| formula | case | functional | remark | energy relative to 0.5 perovskite SrTiO3 + 0.5 perovskite CaHfO3 [meV per formula unit] |
|---|---|---|---|---|
| a (111) superlattice of perovskite SrTiO3 and CaHfO3 | 1 and 1 cation planes in turn, stress-free | r2SCAN+rVV10 | not checked against measurements | 132.5 |